First-principles data

HfCu₂Ni (No. 31) was studied in HISS (remark: doubtful: it includes the strain energy of another functional's geometry), where its mixing enthalpy with respect to Pmmn HfNi₃ and Pmmn HfCu₃ equals -7.366 meV atom⁻¹.
The S(P) defect (site 2 of 2) in GaAl₅N₄P₂ (No. 8) (substituted fraction x = 1/8) was studied in DFT-r2SCAN, where its lattice constant a equals 17.72 angstrom, its unit-cell parameter b equals 3.358 angstrom, its lattice constant c equals 5.404 angstrom, its mean distance between the dopant and its 4 nearest neighbours equals 2.349 angstrom and its atomic volume change ΔΩ/Ω_0 equals 0.194 %.
The Mn(Zr) defect (6-fold site) in Zr₃AlC₂ MAX phase (substituted fraction x = 1/18) was studied in DFT-HSE06, where its density of states N(E) averaged over approximately E_F ± 0.4 eV equals 0.228 states/eV per atom.
Within DFT-PBEsol, Sc₄FeZn₃ (No. 123) is found to have a density of states N(E) averaged over approximately E_F ± 0.2 eV of 0.783 states/eV per atom, a G_Hill of 43.64 GPa, an isotropic Young's modulus in the Voigt–Reuss–Hill (VRH) scheme of 113.1 GPa, a C11 of 141.6 GPa, a C12 of 64.52 GPa and a C13 of 76.64 GPa.
Within SevenNet-0 (machine-learned potential), the Pt(Ni) defect (12-fold site) in Ni₄GeSi (No. 99) (substituted fraction x = 1/16) is found to have a substitutional energy of -0.1 eV.
Ga₄B₂P₄SbAs (No. 21) was studied in r2SCAN+rVV10 (remark: doubtful: it includes the strain energy of another functional's geometry), where its ΔE_f equals -0.1 eV per atom.
The neutral V(Cu) defect (site 2 of 2) in AuCu₆In (No. 187) (pure-element reservoirs, 24-atom supercell) was studied in rSCAN (remark: doubtful: it includes the strain energy of another functional's geometry), where its E_f equals 0.7 eV.
Within DFT (LDA), a neutral N interstitial in La3In3Ga (P-1) (28-atom cell) is found to have a density of states N(E) averaged over approximately E_F ± 0.4 eV of 0.816 states/eV per atom.